Crystal	Space group	Theory	K0 [GPa]
HfSeTe	F-43m, #216	GGA-PBEsol	36
BaSWO6	P3, #143	GGA-PBEsol	47